Q: What does r2SCAN give for alpha-ZrW2O8?
A: The maximum longitudinal piezoelectric modulus e is 0.20 C/m2, the piezoelectric coefficient d33 maximized over crystal orientation is 3.7 pC/N, the largest shear piezoelectric modulus d is 6.3 pC/N, the magnitude of dh is 0.0 pC/N, the highest longitudinal piezoelectric coefficient g is 35.7 mV m/N and the square of the maximum thickness-mode electromechanical coupling factor is 0.3 %.

Q: What does r2SCAN give for tetragonal LaC2?
A: The resistivity ρ at 300 K is 16.0 micro-ohm cm.

Q: What does r2SCAN give for orthorhombic BaGe2O5 (Cmce, no. 64) (600 K)?
A: The frequency at 50% cumulative lattice thermal conductivity for 100 nm grains is 73 1/cm and the frequency at 90% cumulative lattice thermal conductivity for 100 nm grains is 367 1/cm.

Task: estimate the r2SCAN with spin–orbit coupling result for p-type transport in monoclinic LaAs2 (P2_1/c, no. 14) (remark: The undoped crystal's own electrons and holes change the coefficient by 10 μV/K or more up to 10¹⁸ per cm³ at 300 K, up to 10¹⁹ at 600 K and up to 10²⁰ at 900 K, and the second set's often at heavier doping and lower temperature too. Those values, of which some even have their sign reversed, hang on the gap, and on giving electrons and holes the same relaxation time. r2SCAN usually makes a gap too narrow. HSE06 gives these bands a gap of 0.37 eV).
Answer: thermopower S with 1e+18 carriers/cm³ at 600 K 17 uV/K, thermopower S with 1e+19 carriers/cm³ at 600 K 256 uV/K, thermopower S with 1e+20 carriers/cm³ at 600 K 199 uV/K and thermopower S with 1e+21 carriers/cm³ at 600 K 82 uV/K